Simulation summary

crystal	symmetry	theory	result
ZnCr2PaO8	F222	r2SCAN+U	T$_{C}$ 37 K; mean-field estimate of the ordering temperature 52 K; paramagnetic Curie–Weiss temperature 28 K; magnon bandwidth 47 meV; magnon stiffness constant D 53 meV Å²; magnetic exchange stiffness (A$_{ex}$) 0.42 pJ/m
Ti-Nb-Ga compound Ti$_{2}$NbGa$_{2}$	P4/mbm, No. 127	DFT-r2SCAN	density of electronic states at ε$_{F}$ 0.92 per eV per atom
La6Bi2SbSe3	C2/m	r2SCAN+rVV10	C$_{46}$ -10.9 GPa
Ba$_{2}$YGeS$_{5}$	Cmc2$_{1}$, No. 36	r2SCAN+rVV10	theoretical bandgap energy 0.0 eV
copper manganese oxide CuMn$_{4}$O$_{8}$	C2/m, No. 12	DFT-HSE06	theoretical bandgap energy 2.5 eV
La5Al4Br4	I4/mcm	r2SCAN+rVV10	interband ε$_{2}$ at 3 eV 7.6; interband ε$_{2}$ at 5 eV 5.0
rubidium nickel oxide Rb$_{3}$NiO$_{2}$	P4$_{1}$2$_{1}$2, No. 92	DFT-r2SCAN	density of states effective mass for electrons 4.1 m0; N$_{c}$ at 300 K 2.1e+20 cm^-3; ΔE to next CB (same spin) 0.00 eV; energy offset to the CBM of the other spin channel 0.38 eV; effective mass of a hole (m*$_{h}$) 24 m0; hole DOS mass m$_{dh}$ 8.9 m0
Ba-Ag-Zn-Ga compound Ba$_{2}$Ag$_{3}$ZnGa$_{4}$	P$\bar{4}$m2, No. 115	DFT-r2SCAN	K$_{0}$ 54 GPa
V-Mn-Ga compound V$_{2}$Mn$_{2}$Ga	Pm, No. 6	DFT-r2SCAN	V/N 14 Å3/atom
Ni(BF4)F	C2/c	DFT-HSE06	magnitude of the largest Ni magnetic moment within atomic spheres 1.75 μB
C$_{13}$H$_{15}$N$_{3}$O$_{2}$S	P$\bar{1}$, No. 2	r2SCAN+rVV10	V/N 9 Å3/atom
barium manganese tantalum oxide Ba$_{2}$MnTaO$_{6}$	C2/c, No. 15	r2SCAN+U	avg. Bader charge (Ba) 1.59 e; avg. Bader charge (Mn) 1.85 e; avg. Bader charge (Ta) 2.94 e; avg. Bader charge (O) -1.33 e
V-W-Mo-Cr compound VWMoCr	F$\bar{4}$3m, No. 216	DFT-r2SCAN	unscreened Drude plasma energy 5.83 eV; energy of the lowest-lying plasmon 10.88 eV; total solar absorptance of an opaque surface 38 %; daylight transmittance of a 10 nm film 14 %; ⟨ε$_{2}$^inter⟩ (800–2500 nm) 35
Sc-Hf-Zn compound Sc$_{2}$HfZn$_{3}$	P4/mmm, No. 123	DFT-r2SCAN	magnetisation μ$_{0M}$ 0.052 T; spin polarization P at the Fermi energy 13 %
La$_{4}$InSbN	Cmcm, No. 63	r2SCAN+rVV10	avg. Bader charge (La) 1.37 e; avg. Bader charge (In) -1.83 e; avg. Bader charge (Sb) -1.84 e; avg. Bader charge (N) -1.81 e
Tb-Zn-Sn compound TbZnSn	P6$_{3}$/mmc, No. 194	DFT-r2SCAN	shear modulus μ 50.0 GPa; modulus of elasticity 122 GPa; Poisson ratio (ν) 0.22; theoretical density 8.21 g/cm^3; bulk modulus under hydrostatic loading 68.5 GPa; universal anisotropy factor A$_{U}$ 0.50